Simulation summary

When an indium-for-zinc substitution in ordered ZnSe<sub>0.25</sub>S<sub>0.75</sub> (space group P-43m, cubic) (ordered phase of the alloy) is calculated with hybrid DFT (HSE06) (remark: this charge state isn't settled), the minimum In–S interatomic distance in charge state +1 is 2.46 Å, the In off-site displacement, q = +1 is 0.03 Å, the minimum In–S interatomic distance in charge state -1 is 2.66 Å and the In off-site displacement, q = -1 is 0.86 Å.